DFT results

Formula; Space group; Method; Result
Sc3Cu2Al4; C2/m; DFT-r2SCAN; "elastic constant (C44) 73.3 GPa; elastic constant (C55) 51.5 GPa; elastic constant (C66) 68.8 GPa; elastic constant (C15) -22.7 GPa; elastic constant (C25) 2.9 GPa; elastic constant (C35) -23.3 GPa"
Sn4AsTeSe2; P2/m; r2SCAN+rVV10; "elastic constant (C11) 90.0 GPa; elastic constant (C12) 34.5 GPa; elastic constant (C13) 44.6 GPa; elastic constant (C22) 93.1 GPa; elastic constant (C23) 47.0 GPa; elastic constant (C33) 81.2 GPa"